Relaxed structures from a DFT study of Sn on Ga's site at the As core of the Lomer edge dislocation in GaAs (F-43m)

They can include metastable forms and reference structures, such as a clean host or a free molecule. Learned potentials proposed many of the starting structures, and made any amorphous part.

The defect in the dipole's cell (As280Ga279Sn, charge +1), relaxed in r2SCAN:
560
Lattice="19.9079 -20.1493 -2.0116 19.9108 20.1493 1.9971 0 0 16.0337" pbc="T T T"
As 30.526 -4.921 -0.103
Ga 27.781 -0.576 -0.055
Ga 33.273 -0.575 -0.06
Ga 19.953 -18.004 -0.007
As 22.045 -16.567 -0.008
As 18.079 -16.508 -0.008
Ga 20.437 -12.251 -0.008
Ga 24.427 -12.29 -0.01
Ga 16.544 -12.14 -0.006
Ga 12.631 -11.976 -0.005
As 26.508 -10.891 -0.012
As 18.531 -10.755 -0.007
As 22.451 -10.815 -0.01
As 10.616 -10.673 -0.004
As 14.638 -10.677 -0.006
Ga 8.635 -6.676 -0.003
Ga 12.597 -6.675 -0.005
Ga 16.494 -6.566 -0.006
Ga 20.36 -6.48 -0.009
Ga 24.362 -6.48 -0.013
Ga 28.427 -6.416 -0.017
Ga 32.626 -6.416 -0.018
As 10.615 -5.361 -0.005
As 6.73 -5.225 -0.004
As 14.502 -5.224 -0.006
As 18.352 -5.038 -0.008
As 22.311 -5.03 -0.01
As 26.343 -4.982 -0.018
As 34.71 -4.983 -0.02
Ga 9.4 -1.238 -0.006
Ga 11.833 -1.238 -0.005
Ga 5.557 -0.824 -0.003
Ga 15.675 -0.823 -0.008
Ga 1.548 -0.744 -0.002
Ga 19.685 -0.744 -0.009
Ga 23.712 -0.699 -0.016
Ga 37.34 -0.698 -0.021
As 19.562 -19.404 1.998
Ga 18.293 -15.092 1.998
Ga 22.256 -15.144 1.996
As 20.329 -13.673 1.996
As 24.345 -13.741 1.995
As 16.477 -13.518 1.998
Ga 18.527 -9.362 1.997
Ga 22.447 -9.372 1.995
Ga 26.488 -9.408 1.994
Ga 10.616 -9.331 2
Ga 14.625 -9.332 1.998
As 8.607 -8.017 2.001
As 12.624 -8.016 1.999
As 16.577 -7.933 1.998
As 20.467 -7.901 1.996
As 24.459 -7.934 1.994
As 28.507 -7.892 1.993
Ga 10.616 -4.032 2
Ga 6.851 -3.867 2.001
Ga 14.382 -3.866 1.999
Ga 18.151 -3.629 1.996
Ga 22.11 -3.604 1.995
Ga 26.154 -3.551 1.994
Ga 34.899 -3.554 1.992
Sn 30.528 -3.29 1.993
As 8.793 -2.51 2
As 12.438 -2.511 2
As 5.127 -2.214 2.003
As 16.105 -2.213 1.997
As 20.039 -2.148 1.997
As 24.033 -2.113 1.995
As 37.018 -2.113 1.991
As 28.084 -1.953 1.994
As 32.972 -1.951 1.992
Ga 8.183 1.908 2.002
Ga 13.05 1.907 1.998
Ga 4.055 2.096 2.004
Ga 17.179 2.096 1.997
Ga 21.189 2.145 1.996
Ga 25.123 2.218 1.996
Ga 35.931 2.219 1.99
Ga 28.793 2.687 1.994
Ga 32.261 2.688 1.992
As 10.616 3.104 2
As 6.24 3.465 2.002
As 14.993 3.464 1.998
As 19.097 3.581 1.997
As 23.063 3.639 1.996
As 26.77 3.935 1.994
As 34.283 3.937 1.992
As 30.527 4.281 1.993
Ga 8.598 7.71 2.001
Ga 12.637 7.71 1.999
Ga 16.717 7.859 1.998
Ga 20.706 7.897 1.997
Ga 24.599 8.008 1.995
Ga 28.512 8.172 1.994
As 10.618 9.235 1.999
As 14.635 9.257 1.997
As 18.692 9.333 1.998
As 22.612 9.394 1.995
As 26.504 9.471 1.995
Ga 24.649 13.583 1.995
Ga 16.783 13.668 1.996
Ga 20.783 13.669 1.997
As 18.832 15.119 1.997
As 22.791 15.11 1.996
Ga 19.953 -18.003 4.003
As 22.045 -16.567 4.001
As 18.081 -16.507 4.004
Ga 20.437 -12.251 4.001
Ga 24.426 -12.29 4
Ga 16.544 -12.14 4.003
Ga 12.631 -11.976 4.004
As 26.508 -10.891 4
As 18.531 -10.754 4.002
As 22.451 -10.815 4
As 10.616 -10.673 4.004
As 14.638 -10.677 4.003
Ga 8.635 -6.676 4.006
Ga 12.597 -6.675 4.003
Ga 16.495 -6.565 4.003
Ga 20.361 -6.48 4.001
Ga 24.362 -6.48 4.001
Ga 28.427 -6.416 4.004
Ga 32.626 -6.416 4.003
As 10.615 -5.361 4.005
As 6.73 -5.225 4.006
As 14.502 -5.224 4.004
As 18.352 -5.038 4.001
As 22.311 -5.03 4.001
As 26.343 -4.981 4.005
As 34.71 -4.983 4.004
Ga 9.399 -1.238 4.006
Ga 11.833 -1.238 4.006
Ga 5.557 -0.824 4.008
Ga 15.675 -0.823 4.003
Ga 1.548 -0.744 4.01
Ga 19.685 -0.744 4.003
Ga 23.712 -0.698 4.007
Ga 37.34 -0.699 4.002
Ga 27.781 -0.576 4.043
Ga 33.273 -0.575 4.043
As 7.75 0.529 4.007
As 13.482 0.529 4.003
As 3.68 0.693 4.008
As 17.552 0.693 4.001
As 21.579 0.745 4.001
As 25.597 0.83 4.007
As 35.457 0.832 4.002
As 29.282 1.352 4.001
As 31.771 1.353 3.999
Ga 10.617 4.628 4.005
Ga 6.401 4.906 4.006
Ga 14.833 4.905 4.003
Ga 18.886 5.004 4.002
Ga 22.85 5.055 4.002
Ga 26.68 5.309 4
Ga 34.373 5.31 3.998
Ga 30.527 5.582 3.998
As 8.581 6.208 4.005
As 12.653 6.208 4.004
As 16.797 6.407 4.002
As 20.813 6.475 4.001
As 24.665 6.63 3.999
As 28.517 6.838 3.998
As 32.537 6.839 3.996
Ga 10.618 10.73 4.004
Ga 14.656 10.741 4.003
Ga 18.696 10.776 4.002
Ga 22.616 10.787 4
Ga 26.517 10.816 3.999
As 16.685 12.214 4.003
As 20.675 12.247 4.001
As 24.566 12.216 3.999
As 12.637 12.258 4.004
Ga 19.035 16.547 4.002
Ga 22.993 16.52 4.001
As 21.106 18.001 4.001
As 30.526 -4.921 4.089
As 19.558 -19.405 6.006
Ga 18.293 -15.091 6.008
Ga 22.256 -15.144 6.005
As 20.33 -13.672 6.006
As 24.345 -13.741 6.004
As 16.477 -13.517 6.007
Ga 18.527 -9.362 6.006
Ga 22.448 -9.371 6.004
Ga 26.49 -9.406 6.006
Ga 10.616 -9.331 6.008
Ga 14.626 -9.332 6.007
As 8.607 -8.016 6.01
As 12.624 -8.015 6.008
As 16.577 -7.933 6.007
As 20.468 -7.901 6.005
As 24.46 -7.935 6.006
As 28.507 -7.889 6.013
Ga 10.616 -4.029 6.009
Ga 6.847 -3.864 6.01
Ga 14.385 -3.864 6.008
Ga 18.157 -3.626 6.006
Ga 22.123 -3.599 6.006
Ga 26.209 -3.52 6.009
Ga 34.845 -3.52 6.007
Ga 30.526 -3.335 6.04
As 8.792 -2.511 6.009
As 12.44 -2.513 6.009
As 5.123 -2.215 6.012
As 16.109 -2.214 6.006
As 20.046 -2.149 6.006
As 24.052 -2.119 6.006
As 37 -2.119 6.002
As 28.213 -2.02 6.008
As 32.84 -2.021 6.007
Ga 8.183 1.908 6.011
Ga 13.05 1.908 6.007
Ga 4.055 2.096 6.013
Ga 17.178 2.096 6.006
Ga 21.189 2.145 6.007
Ga 25.121 2.218 6.015
Ga 35.934 2.219 6.01
Ga 28.794 2.689 6.008
Ga 32.261 2.689 6.006
As 10.616 3.104 6.009
As 6.24 3.465 6.011
As 14.993 3.464 6.007
As 19.097 3.581 6.006
As 23.062 3.64 6.007
As 26.77 3.935 6.004
As 34.284 3.936 6.002
As 30.527 4.284 6.004
Ga 8.598 7.71 6.01
Ga 12.637 7.71 6.008
Ga 16.716 7.859 6.007
Ga 20.706 7.897 6.006
Ga 24.599 8.007 6.004
Ga 28.512 8.172 6.003
As 10.617 9.235 6.01
As 14.635 9.257 6.009
As 18.692 9.333 6.007
As 22.612 9.394 6.004
As 26.504 9.471 6.003
Ga 24.649 13.583 6.004
Ga 16.783 13.668 6.01
Ga 20.783 13.669 6.006
As 18.832 15.119 6.007
As 22.791 15.11 6.005
Ga 19.952 -18.003 8.01
As 22.044 -16.568 8.008
As 18.076 -16.511 8.009
Ga 24.427 -12.289 8.008
Ga 20.439 -12.249 8.009
Ga 16.544 -12.14 8.011
Ga 12.631 -11.974 8.012
As 26.509 -10.891 8.01
As 18.531 -10.754 8.01
As 22.452 -10.814 8.008
As 10.616 -10.672 8.013
As 14.638 -10.676 8.011
Ga 8.634 -6.675 8.014
Ga 12.597 -6.674 8.012
Ga 16.496 -6.565 8.011
Ga 20.363 -6.478 8.009
Ga 24.371 -6.472 8.008
Ga 28.462 -6.379 8.01
Ga 32.59 -6.379 8.009
As 10.615 -5.361 8.013
As 6.729 -5.224 8.014
As 14.503 -5.224 8.012
As 18.353 -5.038 8.01
As 22.315 -5.03 8.009
As 26.352 -4.978 8.009
As 34.7 -4.978 8.007
As 30.526 -4.856 8.016
Ga 9.399 -1.238 8.013
Ga 11.833 -1.239 8.013
Ga 5.555 -0.824 8.016
Ga 15.677 -0.823 8.011
Ga 1.545 -0.744 8.017
Ga 19.689 -0.744 8.01
Ga 23.723 -0.697 8.01
Ga 37.33 -0.696 8.006
Ga 27.813 -0.612 8.014
Ga 33.24 -0.612 8.012
As 7.75 0.528 8.015
As 13.482 0.528 8.011
As 3.679 0.693 8.017
As 17.554 0.693 8.009
As 21.584 0.743 8.009
As 25.618 0.818 8.01
As 35.436 0.82 8.004
As 29.283 1.345 8.007
As 31.771 1.346 8.006
Ga 10.617 4.628 8.013
Ga 6.401 4.907 8.015
Ga 14.833 4.906 8.011
Ga 18.886 5.005 8.01
Ga 22.85 5.056 8.011
Ga 26.681 5.309 8.009
Ga 34.373 5.31 8.006
Ga 30.527 5.583 8.008
As 8.581 6.209 8.014
As 12.652 6.209 8.013
As 16.797 6.408 8.012
As 20.813 6.475 8.01
As 24.665 6.63 8.008
As 28.516 6.839 8.007
As 32.537 6.84 8.006
Ga 10.618 10.736 8.014
Ga 14.654 10.743 8.016
Ga 18.696 10.777 8.012
Ga 22.616 10.787 8.008
Ga 26.517 10.816 8.007
As 16.685 12.214 8.014
As 20.675 12.247 8.01
As 24.566 12.216 8.008
As 12.637 12.26 8.024
Ga 19.022 16.55 8.012
Ga 22.987 16.522 8.01
As 21.098 18 8.01
As 19.558 -19.405 10.013
Ga 18.294 -15.092 10.011
Ga 22.256 -15.144 10.012
As 20.33 -13.673 10.012
As 24.345 -13.742 10.012
As 16.477 -13.518 10.015
Ga 18.528 -9.361 10.014
Ga 22.451 -9.369 10.012
Ga 26.496 -9.398 10.011
Ga 10.616 -9.33 10.017
Ga 14.626 -9.331 10.015
As 8.607 -8.016 10.018
As 12.624 -8.015 10.016
As 16.577 -7.933 10.015
As 20.469 -7.901 10.013
As 24.462 -7.932 10.011
As 28.511 -7.879 10.01
Ga 10.616 -4.029 10.017
Ga 6.847 -3.864 10.018
Ga 14.386 -3.864 10.016
Ga 18.158 -3.626 10.013
Ga 22.126 -3.597 10.012
Ga 26.215 -3.518 10.011
Ga 34.838 -3.518 10.009
Ga 30.527 -3.352 10.01
As 8.792 -2.511 10.017
As 12.44 -2.513 10.017
As 5.123 -2.215 10.02
As 16.11 -2.214 10.014
As 20.047 -2.15 10.013
As 24.055 -2.119 10.012
As 36.997 -2.119 10.007
As 28.22 -2.023 10.011
As 32.833 -2.023 10.009
Ga 8.183 1.908 10.019
Ga 13.05 1.908 10.015
Ga 4.054 2.096 10.021
Ga 17.179 2.096 10.013
Ga 21.191 2.145 10.013
Ga 25.127 2.209 10.013
Ga 35.927 2.211 10.007
Ga 28.793 2.685 10.01
Ga 32.261 2.685 10.009
As 10.616 3.104 10.017
As 6.24 3.465 10.019
As 14.993 3.464 10.015
As 19.098 3.581 10.014
As 23.067 3.636 10.013
As 26.77 3.933 10.011
As 34.284 3.934 10.009
As 30.527 4.28 10.01
Ga 8.599 7.712 10.018
Ga 12.636 7.712 10.017
Ga 16.716 7.86 10.016
Ga 20.705 7.898 10.014
Ga 24.598 8.008 10.012
Ga 28.512 8.174 10.011
As 10.617 9.238 10.019
As 14.634 9.258 10.019
As 18.691 9.333 10.016
As 22.612 9.394 10.013
As 26.504 9.472 10.012
Ga 24.647 13.584 10.012
Ga 16.773 13.677 10.017
Ga 20.78 13.671 10.014
As 18.829 15.12 10.015
As 22.789 15.11 10.014
Ga 19.953 -18.003 12.016
As 22.045 -16.568 12.016
As 18.081 -16.507 12.015
Ga 20.438 -12.251 12.017
Ga 24.427 -12.289 12.015
Ga 16.544 -12.14 12.018
Ga 12.631 -11.976 12.02
As 26.509 -10.891 12.012
As 18.531 -10.755 12.018
As 22.451 -10.815 12.015
As 10.616 -10.673 12.021
As 14.638 -10.677 12.019
Ga 8.634 -6.675 12.022
Ga 12.597 -6.674 12.02
Ga 16.496 -6.564 12.019
Ga 20.363 -6.478 12.016
Ga 24.371 -6.472 12.014
Ga 28.463 -6.379 12.011
Ga 32.591 -6.379 12.01
As 10.615 -5.361 12.021
As 6.729 -5.224 12.022
As 14.503 -5.224 12.02
As 18.353 -5.038 12.017
As 22.315 -5.03 12.016
As 26.352 -4.978 12.013
As 34.7 -4.978 12.011
As 30.527 -4.856 12.004
Ga 9.399 -1.238 12.021
Ga 11.833 -1.238 12.02
Ga 5.555 -0.824 12.023
Ga 15.677 -0.823 12.018
Ga 1.545 -0.744 12.024
Ga 19.689 -0.744 12.017
Ga 23.723 -0.697 12.014
Ga 37.33 -0.696 12.009
Ga 27.813 -0.612 12.007
Ga 33.24 -0.612 12.005
As 7.75 0.528 12.023
As 13.482 0.528 12.019
As 3.679 0.693 12.025
As 17.554 0.693 12.017
As 21.584 0.743 12.016
As 25.618 0.818 12.015
As 35.436 0.819 12.01
As 29.283 1.345 12.014
As 31.771 1.346 12.012
Ga 10.617 4.628 12.021
Ga 6.402 4.906 12.023
Ga 14.833 4.906 12.019
Ga 18.887 5.004 12.018
Ga 22.85 5.055 12.015
Ga 26.681 5.309 12.013
Ga 34.373 5.31 12.011
Ga 30.527 5.583 12.011
As 8.582 6.209 12.022
As 12.652 6.209 12.021
As 16.797 6.407 12.019
As 20.813 6.475 12.017
As 24.665 6.63 12.015
As 28.516 6.839 12.014
As 32.537 6.84 12.012
Ga 10.618 10.744 12.021
Ga 14.648 10.751 12.02
Ga 18.693 10.779 12.019
Ga 22.615 10.788 12.017
Ga 26.517 10.817 12.016
As 16.682 12.217 12.02
As 20.674 12.248 12.018
As 24.565 12.216 12.016
As 12.633 12.271 12.021
Ga 22.986 16.523 12.018
Ga 19.019 16.552 12.019
As 21.097 18 12.018
As 19.562 -19.405 14.021
Ga 18.293 -15.092 14.021
Ga 22.256 -15.144 14.02
As 20.33 -13.673 14.021
As 24.345 -13.741 14.019
As 16.477 -13.518 14.023
Ga 18.527 -9.362 14.022
Ga 22.448 -9.372 14.019
Ga 26.49 -9.406 14.015
Ga 10.616 -9.331 14.025
Ga 14.626 -9.332 14.023
As 8.607 -8.017 14.026
As 12.624 -8.016 14.024
As 16.577 -7.933 14.023
As 20.468 -7.901 14.021
As 24.459 -7.935 14.016
As 28.507 -7.889 14.007
Ga 10.616 -4.029 14.025
Ga 6.847 -3.864 14.026
Ga 14.385 -3.864 14.024
Ga 18.157 -3.626 14.021
Ga 22.123 -3.599 14.019
Ga 26.209 -3.52 14.012
Ga 34.845 -3.52 14.01
Ga 30.526 -3.335 13.98
As 8.792 -2.511 14.025
As 12.44 -2.512 14.025
As 5.123 -2.215 14.028
As 16.109 -2.214 14.022
As 20.046 -2.149 14.021
As 24.052 -2.119 14.018
As 37.001 -2.119 14.013
As 28.213 -2.02 14.013
As 32.84 -2.021 14.011
Ga 8.184 1.908 14.027
Ga 13.05 1.908 14.023
Ga 4.056 2.096 14.028
Ga 17.179 2.096 14.021
Ga 21.189 2.145 14.019
Ga 25.121 2.218 14.01
Ga 35.934 2.219 14.004
Ga 28.794 2.689 14.013
Ga 32.261 2.689 14.012
As 10.616 3.104 14.025
As 6.24 3.465 14.027
As 14.993 3.464 14.023
As 19.097 3.581 14.022
As 23.062 3.64 14.019
As 26.77 3.935 14.018
As 34.284 3.936 14.016
As 30.527 4.284 14.016
Ga 8.599 7.712 14.025
Ga 12.636 7.712 14.024
Ga 16.716 7.86 14.022
Ga 20.706 7.897 14.021
Ga 24.599 8.008 14.02
Ga 28.512 8.172 14.019
As 10.617 9.238 14.023
As 14.634 9.258 14.021
As 18.692 9.333 14.022
As 22.612 9.394 14.02
As 26.504 9.471 14.02
Ga 24.647 13.584 14.02
Ga 16.773 13.677 14.023
Ga 20.78 13.671 14.022
As 18.829 15.12 14.022
As 22.789 15.11 14.021
As 7.75 0.529 16.031
As 13.482 0.529 16.027
As 3.68 0.693 16.033
As 17.552 0.693 16.026
As 21.579 0.744 16.024
As 25.597 0.83 16.018
As 35.457 0.832 16.012
As 29.282 1.352 16.02
As 31.771 1.353 16.019
Ga 10.617 4.628 16.029
Ga 6.401 4.906 16.031
Ga 14.833 4.906 16.027
Ga 18.886 5.005 16.026
Ga 22.85 5.055 16.024
Ga 26.68 5.308 16.022
Ga 34.374 5.31 16.019
Ga 30.527 5.582 16.021
As 8.581 6.209 16.029
As 12.653 6.209 16.028
As 16.797 6.407 16.027
As 20.813 6.475 16.026
As 24.665 6.63 16.024
As 28.517 6.838 16.023
As 32.537 6.839 16.021
Ga 10.618 10.736 16.029
Ga 14.654 10.743 16.025
Ga 18.696 10.776 16.026
Ga 22.616 10.787 16.025
Ga 26.517 10.816 16.024
As 16.685 12.214 16.025
As 20.675 12.247 16.026
As 24.566 12.216 16.024
As 12.637 12.26 16.018
Ga 22.987 16.522 16.025
Ga 19.022 16.55 16.025
As 21.098 18 16.025
